First-principles data

## bixbyite In2O3 (Ia-3), Mg on In's site next to N on O's site, charge +1, spin 1/2, on the In site with 6 O at a mean 2.19 Å, about C1 symmetry
HSE06 results
net unpaired spin on all indium atoms combined: 0.00 electrons
net unpaired spin on all magnesium atoms combined: 0.01 electrons
net unpaired spin on all nitrogen atoms combined: 0.68 electrons
net unpaired spin on all oxygen atoms combined: 0.31 electrons